First-principles data

[r²SCAN+rVV10] indium germanate (P21/c, No. 14): heat of formation = -1.88 eV/atom
[r2SCAN] Mg2Zr6N9 (C2, No. 5): heat of formation = -1.70 eV/atom
[r2SCAN] Ca3Al2Sn2SiO12 (I4122), no spin: heat of formation = -2.93 eV/atom
[r2SCAN] BaThRu2Si2 (Pmma, No. 51): heat of formation = -0.68 eV/atom
[r2SCAN] KNa2SrPd6B2 (P6/mmm, No. 191): heat of formation = -0.38 eV/atom
[HSE06] GaAl3As2P2 (C2, No. 5): heat of formation = -0.62 eV/atom
[r2SCAN] Hf3NbC4 (Pm-3m, No. 221): heat of formation = -0.98 eV/atom
[r2SCAN] Ti2Ir3 (I4/mmm, No. 139): heat of formation = -0.73 eV/atom
[r2SCAN] Sc5Ta2N8 (C2/m, No. 12): heat of formation = -1.88 eV/atom
[PBEsol] titanium dioxide (I4/m, No. 87): heat of formation = -3.08 eV/atom; vs measured: TiO2 (phase not stated): formation enthalpy -944.7 kJ/mol (298 K)
[r²SCAN+rVV10] CsMg4P3 (P4/mmm, No. 123): heat of formation = -0.81 eV/atom
[r²SCAN+rVV10] NaCdAlAs2 (Cmc21, No. 36): heat of formation = -0.45 eV/atom
[r²SCAN+rVV10] Cs3Sr2Ta3O10 (I4/m): heat of formation = -2.92 eV/atom
[r2SCAN] NdZnAl3 (I4mm, No. 107): heat of formation = -0.45 eV/atom
[r²SCAN+rVV10] KNaAg4V2O8 (P-1, No. 2): heat of formation = -1.63 eV/atom
[r²SCAN+rVV10] NiCrTe4 (C2/m): heat of formation = -0.28 eV/atom